DFT results

Ge(100)-(2×1) with one OH and one H per dimer, all OH on the same side of the dimer row, reaction O-H* + WF6 → O-WF5* + HF (first ligand exchange), periodic surface cell, 1.28 nm² by r²SCAN+rVV10 => H-F distance at the transition state (a bond that the reaction forms) 1.08 Å, W-O distance at the transition state (a bond that the reaction forms) 1.95 Å, O-H distance at the transition state (a bond that the reaction breaks) 1.29 Å, W-F distance at the transition state (a bond that the reaction breaks) 2.19 Å, lower bound on the transition state's imaginary frequency 558 cm-1
TiN(111), with a full layer of O in the places of the next N, and H on one O in three, reaction O-H* + MoOF4 → O-MoOF3* + HF, 0.93 nm² cell by r²SCAN+rVV10 => H-F distance at the transition state (a bond that the reaction forms) 1.17 Å, Mo-O distance at the transition state (a bond that the reaction forms) 2.21 Å, O-H distance at the transition state (a bond that the reaction breaks) 1.17 Å, Mo-F distance at the transition state (a bond that the reaction breaks) 2.13 Å, lower bound on the transition state's imaginary frequency 315 cm-1, zero-point correction to the transition-state energy (relative to the separated reactants) -0.13 eV